formula  space group  method  result
NaSrIrCl6  P-31c  r2SCAN+rVV10  average Bader charge of Na 0.89 e; average Bader charge of Sr 1.63 e; average Bader charge of Ir 1.06 e; average Bader charge of Cl -0.60 e
LiYGe2O6  C2/c  HSE  calculated energy band gap 5.6 eV
Zr6VBi2  P-62m  r²SCAN  Zr 4d orbital occupancy per atom 3.1; Zr 4d-band center vs. E_F (occupied states) -1.63 eV; V 3d orbital occupancy per atom 3.9; V 3d-band center vs. E_F (occupied states) -1.53 eV; Bi 6s orbital occupancy per atom 1.6; Bi 6s-band center vs. E_F (occupied states) -11.79 eV
La6OsPt2Cl3  C2/m  r2SCAN+rVV10  CIELAB lightness L* 56; a* (CIELAB colour) 7; b* value -14; C* 15
VSb2F8  C2/c  r2SCAN+U  mean Bader atomic volume of vanadium 10.5 Å^3; mean Bader atomic volume of antimony 20.7 Å^3; mean Bader atomic volume of fluorine 16.0 Å^3
FeAl2  Fddd  HSE  calculated energy band gap 0.3 eV
ZnInON  Pca21  r²SCAN  Pugh's ductility index (B/G) 2.91; v_l 5.60 km/s; S-wave velocity V_S 2.72 km/s; Debye velocity 3.06 km/s; Debye temperature θ_D 381 K; minimum phonon thermal conductivity 1.1 W m-1 K-1
Bi9I2  P21/m  r2SCAN+rVV10  calculated band-gap energy (incl. SOC) 0.00 eV